{"formula": "Si-O bond breaking by OH⁻ in the water-solvated Si(OSiH₃)₂(CH₃)-OSiH₃ cluster model of a low-permittivity organosilicate", "case": "extra explicit waters: 3, etchant: 1 M, mechanism: associative", "xc": "ωB97M-V/SMD//B3LYP-D4", "remark": "this method missed its lab check; the change with temperature is unreliable", "largest free energy barrier at 80 °C measured from the reactants or any preceding minimum [kJ mol⁻¹]": 67.2, "lg(k/s⁻¹) per bond from Eyring theory at 80 °C and c(etchant) = 1 mol/L": 2.9}
{"formula": "As substituting for Si at the tetragonal WSi₂(110)/Ta-terminated WC-type TaN(0001) coincidence interface", "case": "one solute per 0.71 nm² of interface, lattice-matched at 4:9 surface cells with a 0.2° twist, mismatch strain of 3.1% and 2.3% taken up by TaN", "xc": "DFT (PBEsol)", "remark": "the same calculation in r2SCAN missed its lab check; an idealized interface, with no sites tried inside the TaN; the conductor would break within itself first", "Rice-Wang strengthening energy per solute atom (positive = strengthening, negative = embrittling), solute remaining on the TaN surface [eV]": -1.79}